Computed values

r²SCAN-D4//ωB97X-D3(BJ) gives the gas-phase dissociation SnH2(thf) → SnH2 + THF (thf: tetrahydrofuran) (remark: not checked against measurements) a 0 K bond dissociation energy of 0.76 eV. scalar-relativistic MP2 predicts that a free pair of neutral yttrium and iridium atoms (pair energy minus the sum of the isolated-atom energies, lowest state found) (remark: not checked against measurements) has a V(r = 0.35 Å) of 10144.5 eV, a V(r = 0.4 Å) of 6979.0 eV, a V(r = 0.7 Å) of 1061.9 eV, a V(r = 0.9 Å) of 379.2 eV and a V(r = 1 Å) of 228.1 eV. DFT (r2SCAN) gives a V_O–2F complex near the a-SiO$_2$/a-InGaZnO$_4$ interface in model 2 (1.3 Å into the a-InGaZnO$_4$ from interface 2) (remark: one site in one model; a lower structure may be missing; not checked against measurements) an energy required to remove 2 F as free atoms, with E$_F$ at the VBM of amorphous InGaZnO$_4$ of 6.52 eV, a total detachment energy of 2 F to free atoms, Fermi level at midgap of amorphous InGaZnO$_4$ of 8.03 eV and a −ΔE for the capture of 2 free F atoms, E$_F$ at the CBM of a-InGaZnO$_4$ of 9.54 eV. r²SCAN with HSE06 band edges + a polaron self-interaction correction gives B incorporated on the Hf sublattice in ordered Hf$_{0.5}$Zr$_{0.5}$O$_2$ (space group P-1, triclinic) (ordered alloy phase, chemical potential of boron set to 0 eV and of hafnium to 0 eV, measured from their elemental values) (remark: not checked against measurements) a formation energy (charge 0, Fermi level at VBM) of 7.28 eV. HSE06 on r²SCAN geometries predicts that a Ga atom (neighbours O at 1.88, 1.90, 1.95 and 2.08 Å; H at 1.59 Å; nearest metal Ga at 2.94 Å; 1.59 Å from the defect) at an O vacancy holding one H (charge 0; as H on metal; the missing O was bonded to 3 Ga; nearest metals Ga at 1.7 Å, Ga at 1.9 Å, Ga at 2.1 Å, Ga at 2.8 Å and Ga at 3.1 Å) in glassy Ga$_2$O$_3$ (remark: a learned potential made the glass; this form is never the stable one in HSE06) has a local s spin magnetization inside the PAW sphere of 0.008 electrons, an α minus β p-electron population in the atom's PAW sphere of 0.008 electrons and an atomic d spin population ρ$_d$ within the PAW radius of 0.002 electrons. hybrid DFT (HSE06) predicts that Zn on Si's site in α-quartz SiO2 (space group P3221) (net spin 2 μB at charge +2 and 1 μB at charge +1) (remark: it has rearranged away from the named sites; the same atoms are lower as another defect; the spin is unsure) has a generalized coordinate change ΔQ, charge states +2/+1 of 4.40 amu^½ Å and a peak atomic displacement for the +2/+1 charge-state pair of 0.39 angstrom. ωB97M-V/C-PCM//B3LYP-D4 gives the aqueous cleavage of the Si-C bond of SiF3-CH3 (a cluster model of a low-k organosilicate) by water (helped by ethylenediamine) (3 further explicit waters, etchant at 1 mol/L, associative path) (remark: this method missed its lab check) a G(reactant complex) − G(separated reactants) at 25 °C of 37.6 kJ mol⁻¹, a ΔG(INT1, adduct) at 25 °C relative to separated reactants of -23.4 kJ mol⁻¹, a ΔG$_{TS2}$ (Si-O bond forming + H transfer, T = 25 °C, relative to the free reactants) of 24.9 kJ mol⁻¹, a relative free energy at 25 °C of the adduct formed as the second intermediate, with the sum of the isolated reactants set to zero of 28.9 kJ mol⁻¹, a Gibbs energy of the third transition state relative to the separated reactants (Si-C breaks and H transfer, 25 °C) of 117.3 kJ/mol and a Gibbs energy ΔG of the post-reactive complex relative to the reactants at infinite separation (25 °C) of -122.3 kJ mol⁻¹. HISS gives O interstitial defect in a low-density amorphous InGaZnO$_4$ network (4.75 g cm⁻³) (peroxide site, distances for charge 0: r(In–O_a) = 2.17, 2.25 Å, r(Zn–O_b) = 2.09 Å, r(In–O_b) = 2.16 Å) (remark: a learned potential made the glass; not checked against measurements, and a related check on crystals missed; one site in one model; includes a lasting rearrangement of the glass) an E$_{CBM}$ - E(0/2-) of 1.32 eV and an E(0/2-) - E$_{VBM}$ of 2.32 eV. r²SCAN on HSE06 geometries predicts that a C antisite on the Si site neighboring a Si vacancy in 4H-silicon carbide (4H polytype, charge -3, spin 1/2, on the hexagonal site of Si and the quasi-cubic site of Si, about Cs symmetry, nucleus: Si with 4 C at 1.86 to 1.92 Å, 1.88 Å from the atom with the most spin, mean of 2 alike) has a Voronoi spin population of the atom of 0.003 electrons. optB88-vdW//rev-vdW-DF2 gives the elementary step cyclo[C(C(CH$_2$)(CH$_3$))CH(O)CHC(CH$_2$)CHCH]* + O* -> cyclo[C(C(CH$_2$)$_2$)CH(O)CHC(CH$_2$)CHCH]* + OH* on the Ru(0001) surface (remark: not checked against measurements) a ΔE of reaction with adsorbates at infinite separation of 0.10 eV. DFT-PBEsol gives substitutional Ge in hcp titanium (remark: this method missed its lab check) a V$_{rel}$ of -4.5 Å^3, a biaxial strain coefficient of the formation energy, (001) plane, tensile strain positive of 46 meV/% and a ∂E$_{form}$/∂ε for [100] uniaxial loading with free lateral relaxation, tensile strain positive of 13 meV/%. rev-vdW-DF2 predicts that CH$_3$CH$_2$OH(a) → CH$_3$CHOH(a) + H(a) on the Mo(110) facet (remark: not checked against measurements) has a ΔE of reaction with adsorbates at infinite separation of -0.47 eV. rev-vdW-DF2//r²SCAN+rVV10 gives PhSH adsorbed on Si(100)-(2×1), with one Cl on each dimer atom (adsorbed as the whole molecule, 0.85 per square nanometre) (remark: not checked against measurements) a binding energy to the surface (negative if bound) of -0.35 eV. r²SCAN+rVV10 gives the ligand transfer F* + SOCl2 → Cl* + SOFCl, which hands Cl to a top Zn atom (originally bonded to 4 F and 1 O) on fluorinated wz-ZnO(10-10), 11.9 F nm⁻² (1.34 nm² slab cell) (remark: not checked against measurements; the product has a lower form; the surface is metastable, as it has a lower form) a ΔE$_{rxn}$ (separated reactants → separated products) of 0.23 eV and a product desorption energy of 0.71 eV. r²SCAN+rVV10 gives the reaction SiH4(g) → SiH3* + H* (dissociative adsorption; SiH3 goes to the Ga adatom and H to the N rest atom) at an adatom and the nearest rest atom (bare Ga and bare N) on clean GaN(000-1)-2×2 with Ga adatoms (1.05 nm² cell) a ΔE$_{ZPE}$ of the intrinsic activation barrier (adsorbed state → TS) of -0.09 eV, a zero-point vibrational contribution to the energy of the activated complex, relative to the separated reactants of -0.05 eV, a zero-point energy correction to the adsorption energy before reaction of 0.04 eV and a zero-point vibrational contribution to the energy of reaction, with the separated reactants as the zero of energy and the product as the final state of 0.14 eV. PBEsol on HSE06 geometries gives a Si dangling bond (backed by three C) (charge -1; 0.5 Å into the 4H-SiC from the interface at the Si face (0001) of 4H-SiC; nearest its centre are Si at 0.0 Å, C at 2.0 Å and C at 2.0 Å) in a stack of model 2 of a 4H-SiC slab with SiO$_2$-covered polar surfaces (remark: atoms' shifts narrowly missed their lab check; one small model of the interface) an initial-state contribution to the defect-induced Si 2p binding-energy shift of an atom 0.0 Å from the defect's center of -1.32 eV, an initial-state C 1s BE shift due to the defect for the atom with the lower of 2 distinct values 2.0 Å from its center of -0.73 eV, an initial-state ΔBE(C 1s) due to the defect (avg. of 2 atoms, higher ΔBE of 2 site types 2.0 Å from defect center) of -0.63 eV, an initial-state ΔBE(Si 2p) due to the defect (avg. of 2 atoms, 3.0 Å from defect center) of -0.53 eV, an initial-state ΔBE(Si 2p) due to the defect (avg. of 3 atoms, lower ΔBE of 2 site types 3.1 Å from defect center) of -0.50 eV and an initial-state contribution to the defect-induced Si 2p binding-energy shift ΔE$_B$ of an individual atom 3.1 Å from the defect center (algebraically higher of 2 distinct shifts at that distance) of -0.46 eV. DFT-PBEsol gives polar orthorhombic (Pca21) ZrO$_2$ with Ga on 6.25% of the cation sites and Ta on 6.25% of the cation sites (stress-free, one Zr$_{28}$Ga$_2$Ta$_2$O$_{64}$ SQS, homogeneous ferroelectric reversal along the tetragonal-mediated path) (remark: not checked against measurements) a ΔE$_{sw}$ (switching barrier) of 24.5 meV per formula unit, an energy difference between the reversed and initial states at fixed dopant positions of 2.4 meV per formula unit and a ferroelectric polarization P$_s$ along c, half of the total reversal 2P_s of 49.6 μC cm⁻². r²SCAN+rVV10 predicts that a free-standing (100) slab of monoclinic (P21/c) ZrO$_2$ with 6 cation layers (4 H$_2$O adsorbed on each surface per 28 Å² cell) (remark: not checked against measurements; some molecules are loosely bound and turn easily; sensitive to the arrangement of H) has a mean bond distance from O to its 4 nearest-neighbor cations at the surface where the vacuum level is lower of 2.19 angstrom, an average net charge from Bader partitioning for oxygen bonded to 4 cations at the surface with the lower vacuum energy level of -1.36 e, an average bond length of OH bonded to 1 cation on the surface with the lower vacuum level of 2.03 angstrom, a ⟨q$_{Bader}$⟩ for OH coordinated by 1 cation on the lower-E$_{vac}$ surface of -0.66 e, an average cation–OH bond length for OH coordinated to 2 cations on the lower-vacuum-level face of 2.14 angstrom and a mean q$_{Bader}$ of OH bound to 2 cations (face with lower E$_{vac}$) of -0.67 e. transition-state theory on ωB97M-V//r²SCAN+rVV10 gives the reaction [C2H3O2]* + Ti(NMe2)4 → NMe2* + [C2H3O2]Ti(NMe2)3 (Ti(NMe2)4 = tetrakis(dimethylamido)titanium) at a full inhibitor layer of acetic acid (bound by AcOH + NH2* → C2H3O2* + NH3; 4.3 per nm²) on amorphous Si3N4 with 4.3 NH2 and 4.3 NH per nm² (1.16 nm² cell, gas at 10 Pa) (remark: not checked against measurements; its edge-sharing tetrahedra may be unusually reactive; one patch of a glass that a learned potential made; the slab has a lower form; with estimated vibrations) a log10 k$_{fwd}$ (k$_{fwd}$ in s⁻¹, adsorbed reactant) at 250 °C of -16.6. ωB97M-V/SMD//B3LYP-D4 predicts that the transition state in the aqueous cleavage of the In-O bond of In(OH)2(H2O)-OZn(OH)(H2O)2 (a cluster model of an oxide of In, Ga, Zn or Sn, such as IGZO or ITO) by OH⁻ (3 further explicit waters, etchant at 1 mol/L, hydrolysis; at this point: In-O breaks) has a Wiberg index of the scissile In–O bond to the leaving group of 0.10, an IAO charge on the central In atom of 1.56 e and a q$_{IAO}$(leaving O) of -1.11 e. CCSD(T)//PBE0-D3(BJ) gives the gas-phase reaction Rh(hfac)(chd) + H2 → RhH(chd) + Hhfac (chd: 1,3-cyclohexadiene, hfac: hexafluoroacetylacetonato) (remark: not checked against measurements) an enthalpy of reaction at 298 K of 210.5 kJ mol⁻¹. r²SCAN+rVV10 predicts that germanium (100) surface, initially bare with p(2×2) buckled dimers, after adsorption of 6.3 × 10¹⁴ HF molecules/cm² (1.28 nm² slab cell) (remark: a rebuilt layer, which a real surface needn't reach) has a broken back-bond count per simulation cell of 1. DFT (LDA) predicts that polar orthorhombic (space group No. 29) Hf$_{0.5}$Zr$_{0.5}$O$_2$ co-substituted with Ga (6.25% of cation sites) and Sc (6.25% of cation sites) plus compensating O-site vacancies (3.12% of O sites) (zero external stress, single Hf$_{14}$Zr$_{14}$Ga$_2$Sc$_2$O$_{62}$ SQS cell, concerted ferroelectric switching by O migration across the cation layers via Pbcm) (remark: not checked against measurements; a more distorted form of the stress-free polar phase is lower; includes an atom's hop to another site) has a ΔE$_{sw}$ (switching barrier) of 135.7 meV per formula unit, an energy difference between the reversed and initial states at fixed dopant positions of 7.8 meV per formula unit and a ferroelectric polarization P$_s$ along c, half of the total reversal 2P_s of 73.7 μC cm⁻². ωB97X-D3(BJ) gives gaseous VI3 (name: vanadium triiodide) a harmonic vibrational wavenumber (mode 1 of 6, in increasing order) of 38 cm-1, a harmonic vibrational wavenumber (mode 2 of 6, in increasing order) of 44 cm-1, a harmonic vibrational wavenumber (mode 3 of 6, in increasing order) of 59 cm-1, a harmonic vibrational wavenumber (mode 4 of 6, in increasing order) of 160 cm-1, a harmonic vibrational wavenumber (mode 5 of 6, in increasing order) of 319 cm-1 and a harmonic vibrational wavenumber (mode 6 of 6, in increasing order) of 354 cm-1.